Simulation summary

* GaSe2 (space group P1, No. 1), uniaxial strain ∥ [100]: +0.8%: HSE06 longest distance from Se to its first shell of neighbours 2.503 Å
* Cs3RbBr4 (space group Im-3m): rev-vdW-DF2 volume 38.6 Å³/atom
* oxygen (space group P42/mnm, No. 136): LDA net moment 1.00 μB/atom
* NiCo4RuNb4 (space group P4/mmm, No. 123): PET-OMat-S (machine-learned potential) elastic constant C44 64.20 GPa, Poisson's ratio (Hill average) 0.375, longitudinal speed of sound in a polycrystal 5.346 km/s, transverse speed of sound in a polycrystal 2.391 km/s, elastic Debye temperature 331.9 K
* SbO2IF8 (space group P21/c), at 2 GPa: PET-MAD-S 1.6+D3(BJ) (machine-learned potential) lowest optical phonon at the zone centre (negative if imaginary) 48.09 cm⁻¹
* Ti2Ga2O7 (space group C2/m, No. 12): mBJ hole mass (harmonic mean over directions) 2.071 m_e
* AgBiS2 (space group R3m): MN15 (remark: doubtful: it relaxed to a cell whose proportions differ from the given one's by over 8%) theoretical smallest direct gap 3.984 eV
* LaSr5 (space group P4/mmm, No. 123): PBEsol+D3(BJ) volume 45.3 Å³/atom